formula  symmetry  functional  remark  compression modulus [GPa]
cubic CoIn4  Pm-3m, cubic  GGA-PBEsol  -  65
cubic Pt7Zn  Fm-3m, cubic  GFN1-xTB (tight binding)  -  176
rhombohedral Zr2Cu3Ga  R-3m, rhombohedral  PET-OMat-S (machine-learned potential)  -  116
hexagonal CsZnAs  P6_3/mmc, hexagonal  PET-OMAD-S (machine-learned potential)  -  32
CdHg2SSe2  Cmc21  Stillinger-Weber (force field)  -  56
CuSbSe  Pnma  GGA-PBEsol  -  60
cubic Fr2KLuI6  Fm-3m, cubic  DFT-LDA  -  17
trigonal InLaPt2Al2  P-3m1, trigonal  GGA-PBEsol  -  110
monoclinic LuAsS2  Cm, monoclinic  PET-MAD-S 1.6+D3(BJ) (machine-learned potential)  -  37
tetragonal ZnSc3Ru2  P4/mmm, tetragonal  GGA-PBEsol  -  118
cubic Hf3TaCN3  Pm-3m, cubic  r2SCAN meta-GGA  -  295
monoclinic nickel(II) niobate  C2/m, monoclinic  GGA-PBEsol  -  118
orthorhombic La2Au3Cu  Pmm2, orthorhombic  GGA-PBEsol  -  87
LiLuAg  P-62m  SevenNet-l3i5 (machine-learned potential)  doubtful: it relaxed to a cell whose proportions differ from the given one's by over 8%  53
tetragonal Cu2NiCo  P4/mmm, tetragonal  GGA-PBEsol  -  194
HfNb2Si2C5  R3m  PET-OMat-S (machine-learned potential)  -  177
GeTiO4  Cmmm  PET-OMAD-S (machine-learned potential)  -  220
cubic Mg2LuAg  F-43m, cubic  r2SCAN meta-GGA  -  59
monoclinic Hf2N2AtBr  C2/c, monoclinic  rVV10  -  42
rhombohedral Hg2Zn3Se4Te  R3m, rhombohedral  GGA-PBEsol  -  54
cubic TiPtZnIn  F-43m, cubic  MACE-MPA-0 (machine-learned potential)  -  140
tetragonal Ti2RhNi  P4/mmm, tetragonal  r2SCAN meta-GGA  -  190
tetragonal Ba3Cr2S6  I4/mmm, tetragonal  PET-OMat-S (machine-learned potential)  -  50
trigonal Mg4SnZnO6  P-3m1, trigonal  GGA-PBEsol  -  150